First-principles data

O6Sc2SrZr in P4/mmm, No. 123 by HSE (remark: doubtful) → calculated band gap 2.57 eV
Nb3ReS6Se2 in Imm2, No. 44 by rVV10 → DOS near EF (about ±0.4 eV) 0.413 states/eV per atom
ReAu3Cu in C2/c by GGA-PBEsol → shortest center-to-vertex distance in the Cu coordination polyhedron 2.701 Å, distance from Cu to its farthest first-shell neighbor 2.979 Å
MgBeMn4Se6 in P3m1 by SevenNet-0 (machine-learned potential) → elastic modulus C44 14.04 GPa, Poisson's ratio (Voigt–Reuss–Hill average) 0.357, isotropic aggregate VP 4.151 km/s, isotropic aggregate VS 1.959 km/s, θD from the mean sound velocity 225.1 K
Hg3Mg5S7Se in P3m1 by GGA-PBEsol → CBM effective mass 0.14 mₑ
Cu3SO4F in P-43m by r²SCAN → DOS near EF (about ±0.2 eV) 0.549 states/eV per atom
CCl6OTl4 in R3m, No. 160 by TASK (remark: doubtful) → CBM effective mass 1.29 mₑ
PtRh5 in P-62m, No. 189, at the lattice parameters of Pd5Pt by GGA-PBEsol → compression modulus 209 GPa
Ga2GeO5 in Cmcm, No. 63 by SevenNet-l3i5 (machine-learned potential) → average volume per atom 11.2 Å³/atom
Ag2BiK3NaSb in Imm2, No. 44 by GGA-PBEsol → average volume per atom 32.1 Å³/atom
In3TiCu2O6 in C2/m by HSE → DOS near EF (about ±0.4 eV) 0.095 states/eV per atom
ScBr3 in P63/m by GGA-PBEsol → compression modulus 9 GPa
TaTiCo4Mo2 in P-4m2 by PET-OMat-S (machine-learned potential) → elastic modulus C44 81.73 GPa, Poisson's ratio (Voigt–Reuss–Hill average) 0.360, isotropic aggregate VP 5.101 km/s, isotropic aggregate VS 2.388 km/s, θD from the mean sound velocity 338.1 K
Ag2MgSiTe4 in I-42m, No. 121, -1.5% uniaxial deformation along [110], cell otherwise fixed by HSE → CBM effective mass 0.16 mₑ
LiYbCd in P-6m2 by HSE (remark: 4f levels left out) → calculated band gap 0.00 eV
ordered Cd0.2Mg0.4Zn0.4Se0.2Te0.8 in Cm, No. 8 by PET-OMat-S+D3(BJ) (machine-learned potential) → compression modulus 43 GPa